Calculated properties

Nb3As(2 1 0) surface in #86; r2SCAN meta-GGA (remark: perhaps lowered by a distortion); γ_surf 2.0 J/m2
CaCu2V2O8(0 0 1) surface in #14; r²SCAN+U; valence band maximum below the vacuum level 5.5 eV
TiTa2N in P4/nmm; r2SCAN meta-GGA; shear modulus of elasticity 77 GPa; Young's modulus 207 GPa
pyrochlore Y2Ge2O7 in #227, neutral O vacancy (VO); r2SCAN meta-GGA; total magnetic moment difference (cell with one vacancy minus perfect cell) 0.00 μ_B
MgHg2Te3 in Cc; r²SCAN+rVV10; shear modulus of elasticity 13 GPa; Young's modulus 35 GPa
BaVN2 in #129; HSE06 hybrid DFT; calculated minimum direct band gap 1.63 eV; calculated fundamental gap including spin–orbit effects 1.63 eV
BiScSe3 in #11; an optimally tuned hybrid (PBE-based); tuned SR EXX fraction 31.4 %; spread of the Wannier function used for tuning 2.47 Å²
Pd2AgAl(1 1 0) surface in #123; r2SCAN meta-GGA; vacuum work function 4.5 eV
Ir16ZnSi15 in Cm; r2SCAN meta-GGA; net magnetization 0.0 μB/atom
Ra2Mg16Ga in #160; r2SCAN meta-GGA; D_calc 2.98 g/cm^3; energy above the convex hull of competing phases 32 meV per atom; cohesion energy 1.79 eV per atom; total density of states (TDOS) at E_F 0.47 per eV per atom
Ca2Ti3O8 in #12; HSEsol; calculated minimum direct band gap 4.69 eV; D_calc 3.76 g/cm^3; energy above the convex hull of competing phases 2 meV per atom
ThCr2Si2-type SrCo2Si2 in #139; r2SCAN meta-GGA; heat of formation -0.5 eV per atom